Computed values

formula & symmetry & theory & modulus of rigidity [GPa] & Young modulus [GPa] & Poisson ratio & mass per unit volume [g/cm^3] & bulk modulus −V(∂P/∂V) [GPa] & universal elastic anisotropy index & observed \\
\hline
barium trifluoromethanesulfonate (BaC2S2O6F6) & C2/c & r2SCAN+rVV10 & 10.4 & 25.7 & 0.24 & 3.12 & 15.2 & 1.2 & - \\
MgCrIr2 & P4/mmm & DFT-r2SCAN & 109 & 276 & 0.26 & 13.5 & 193 & 0.81 & - \\
Mo1 Rh1 V6 & Cmmm & DFT-r2SCAN & 69.2 & 188 & 0.36 & 7.77 & 223 & 1.1 & - \\
Ca2 P3 Zn2 & C2/m & DFT-r2SCAN & 46.1 & 113 & 0.23 & 3.64 & 68.2 & 0.28 & - \\
Rb2S & Pnma & r2SCAN+rVV10 & 7.9 & 20.7 & 0.32 & 3.30 & 18.3 & 0.36 & Rb2S (Fm-3m): density = 2.913 g/cm³ \\
Ir1 Sn1 Zr1 & P-62m & DFT-r2SCAN & 69.0 & 183 & 0.32 & 11.5 & 171 & 0.12 & - \\
Mg1 Pd1 Sn3 & C2/m & DFT-r2SCAN & 22.0 & 59.2 & 0.35 & 6.82 & 64.6 & 1.0 & - \\
Pd4 Sn2 Sr1 & I4/mcm & DFT-r2SCAN & 23.7 & 66.2 & 0.40 & 8.81 & 108 & 0.45 & - \\